Simulation summary

We ran DFT (r2SCAN) on AuCuIn2Se4 (space group I-4) and found that its volume per atom is 26.0 Å^3/atom. When Ta2 V1 (space group P4/nmm) is calculated with DFT-PBEsol, the volume per atom is 16.2 Å^3/atom. We ran DFT (LDA) on As2 Hg3 I2 (space group C2/m) (under 3 GPa pressure) and found that its volume per atom is 26.7 Å^3/atom. We ran PET-MAD-S 1.6 (machine-learned potential) on In2 Lu3 Ru4 Y3 (space group I4/mmm) and found that its volume per atom is 21.0 Å^3/atom. When Os2 S5 (space group C2/m) is calculated with DFT-PBEsol, the volume per atom is 19.7 Å^3/atom. When Nb11 Os1 (space group Immm) is calculated with GFN1-xTB (tight binding), the volume per atom is 18.3 Å^3/atom. When La1 Rh1 Si1 (space group P4/nmm) is calculated with PET-OMat-S (machine-learned potential), the volume per atom is 21.4 Å^3/atom. When Be1 F4 H4 Mg3 (space group C2) is calculated with DFT-PBEsol, the volume per atom is 18.8 Å^3/atom. We ran HSE12s on Ag2 Ga1 S4 Y1 (space group I-4) and found that its volume per atom is 24.4 Å^3/atom. When Al1 Pd9 Sn2 (space group P-3m1) is calculated with TM, the volume per atom is 15.3 Å^3/atom. When ordered Sr0.5Ca0.5S2 (space group P2/c) is calculated with SCAN+rVV10, the volume per atom is 24.5 Å^3/atom. We ran HISS on Ba1 Eu3 Zn2 (space group P4mm) and found that its volume per atom is 38.0 Å^3/atom.